Na1 P2 S6 Tb1 [P-1, No. 2], (101) surface plane, 2 S termination above S, from the bulk band edges
functional: HSE06
remark: 4f levels left out
E_vac − E_CBM: 3.08 eV

2H ε-GaSe, Se monovacancy, site 2g at 0 0 0.35, in the growth that favours it most
functional: r2SCAN+rVV10 with HSE06 band edges
defect formation energy at mid-gap: 1.71 eV

Bi1 Br6 Sb1 [C2, No. 5]
functional: r2SCAN+rVV10
calculated band gap of the monolayer: 2.86 eV
calculated smallest direct gap of the isolated layer: 2.95 eV
calculated single-layer band gap including spin-orbit interaction: 2.23 eV

ordered BeTe0.5S0.5 [I-42d, No. 122], N on the S site, in the growth that favours it most
functional: r2SCAN with HSE06 band edges
remark: further charges may be stable
charge-state 0 formation energy (EF at the VB maximum): 2.06 eV
charge-state -1 formation energy (EF at the VB maximum): 2.53 eV

Ba2 O6 Sn1 Ti1 [Fm-3m, No. 225], K on the Ba site
functional: r2SCAN with HSE06 band edges
remark: further charges may be stable
unpaired electron count at charge 0: 1
unpaired electron count at charge -1: 0.00

wurtzite GaN [P63mc], C on N's site next to interstitial H
functional: HSE06
remark: shallow levels aren't counted
only thermodynamically stable charge state: 0 e

Mg6 S5 Se1 [C2/m, No. 12], S monovacancy, site 4g at 0 0.33 0
functional: r2SCAN with HSE06 band edges
remark: further charges may be stable
emission bandwidth at 300 K for hole capture by a center of charge +1: 0.53 eV

Cu1 F6 Sn1 [P-1, No. 2], (010) surface plane, F termination above 2 F, from the bulk band edges
functional: HSE06
E_vac − E_VBM: 10.49 eV

Ag3 Nb1 S2 Se2 [Cmm2, No. 35], F on the Se site, in the growth that favours it most
functional: r2SCAN+rVV10 with HSE06 band edges
charge-state +1 formation energy (EF at the VB maximum): 1.23 eV
charge-state 0 formation energy (EF at the VB maximum): 2.45 eV
charge-state -1 formation energy (EF at the VB maximum): 4.10 eV

InAl3P4 [P-43m], (110) surface, ending in InAlP2 over P, from the bulk band edges
functional: HSE06
E_vac − E_CBM: 3.59 eV

Te1 Zn1 [P6422, No. 181], (10-12) surface plane, Te1 Zn1 termination above Te1 Zn1 and Te1 Zn1, from the bulk band edges
functional: r2SCAN+rVV10
E_vac − E_CBM: 4.27 eV
expt.: Te1 Zn1 (zincblende, F-43m): electron affinity 3.53 eV (300 K)

sinoite (Si2N2O), N-on-O antisite next to a N-on-O antisite
functional: HSE06
charge-state transition level (2+/+) referenced to the VBM: 0.24 eV
charge-state transition level (2+/+) under the CBM: 6.37 eV
charge-state transition level (+/0) referenced to the VBM: 1.80 eV
charge-state transition level (+/0) under the CBM: 4.81 eV
charge-state transition level (0/2-) referenced to the VBM: 2.72 eV
charge-state transition level (0/2-) under the CBM: 3.89 eV

rhombohedral Mn5Al8, (10-11) surface plane, Al termination above 2 Al
functional: r2SCAN
vacuum work function: 4.30 eV

O3 W1 [P21/c, No. 14], (010) surface plane, W termination above O, from the bulk band edges
functional: HSE06
E_vac − E_CBM: 6.37 eV

polar orthorhombic HfO2 [Pca21, No. 29], Ti on the Hf site next to Al on the Hf site
functional: HSE06
remark: Al_Hf–Ti_Hf(-6) may not be converged
metastable charge-state transition level (5-/6-) referenced to the VBM: 5.96 eV
metastable charge-state transition level (5-/6-) under the CBM: 0.13 eV

Mg1 O15 V6 [Cm, No. 8], (100) surface plane, a half layer of O termination above O and Mg
functional: r2SCAN
vacuum work function: 5.60 eV